Simulation summary

Formula  Symmetry  Case  Method  Surface energy [J/m2]
Ti2MoAl  P4/mmm  (110) surface, 11.4 Å film  PBEsol  2.32